According to r²SCAN on HSE06 geometries, interstitial Mo in wurtzite GaN in P63mc (charge +2, spin 1, about Cs symmetry, nucleus: Ga with 4 N at 1.93 to 1.96 Å, 3.88 Å from the atom with the most spin) has a nuclear quadrupole coupling constant (NQCC) of gallium-69 of 5.05 MHz and a spin density integrated over the atom's Voronoi cell of 0.014 electrons.